Crystal, Case, Functional, Remark, net growth per cycle (GPC) of Pt at 100 °C [atoms/nm²]
"thermal ALD of platinum on Pt(111) with PtF6 as the precursor, followed by CH3CH2I and then H2", "doses: 10 Pa for 2 s then 100 Pa for 10 s then 100 Pa for 10 s, with 5 s purges", a mean-field microkinetic model on r2SCAN+rVV10//rev-vdW-DF2 (worse than guessing on published processes), this model missed its lab check; self-limited growth, 4.0